Computed values

Ga2Te5 [I4/m], -1.2% uniaxial strain along [001]
functional: DFT-PBEsol
remark: doubtful
one-third of the trace of the high-frequency dielectric tensor: 17.27
zero-frequency electronic refractive index (directional average): 4.155

KCl2 [I4/mmm]
functional: HLE16
one-third of the trace of the high-frequency dielectric tensor: 2.597
zero-frequency electronic refractive index (directional average): 1.611
extraordinary minus ordinary refractive index: 0.674

Sr4BaS5 [I4/mmm]
functional: r2SCAN+D4
one-third of the trace of the high-frequency dielectric tensor: 4.297
zero-frequency electronic refractive index (directional average): 2.073
extraordinary minus ordinary refractive index: -0.002

ZnGeP2 [Pna21]
functional: DFT-PBEsol
remark: doubtful
one-third of the trace of the high-frequency dielectric tensor: 11.76
zero-frequency electronic refractive index (directional average): 3.429
observed: ZnGeP2 (I-42d): refractive index 3.14 (at 2300 nm); ZnGeP2 (chalcopyrite, I-42d): electronic permittivity 10.07